PBEsol predicts that monazite-type NdAsO4 has a Hubbard-I f-to-conduction-band excitation energy of 7.4 eV. PBEsol gives Pr2ScGaO6 [P2_1/c] a Hubbard-I f-to-conduction-band excitation energy of 5.6 eV. PBEsol predicts that Li2PrAlO4 [I-42m] has a Hubbard-I f-to-conduction-band excitation energy of 5.4 eV.